ωB97X-D3(BJ) gives a reaction intermediate of Ta(CH₃)₃Cl₂ + AlH₃ → TaH(CH₃)₂Cl₂ + AlH₂(CH₃) (ligand exchange, gas phase) (in the singlet state, with the new bonds and those yet to be cleaved) a Ta-C distance (bond that the reaction breaks) of 2.39 Å, a Ta-C Mayer bond order (bond that the reaction breaks) of 0.62, a Al-H distance (bond that the reaction breaks) of 1.68 Å, a Al-H Mayer bond order (bond that the reaction breaks) of 0.40, a Ta-H distance (bond that the reaction forms) of 1.90 Å and a Ta-H Mayer bond order (bond that the reaction forms) of 0.50.
rev-vdW-DF2 gives H diffusion into the Ir(111) surface (15.5 hydrogen adatoms per square nanometer (9 per cell), all left on the surface but the most weakly bound, which moves from its best surface site to its best buried site no deeper than 2.15 Å) (remark: not checked against measurements; a lower route may have been missed; rough, as the saddle is mainly a motion of other atoms) a zero-point correction to the barrier of -0.06 eV and a rate prefactor (300 °C) of 7.1e+12 s⁻¹.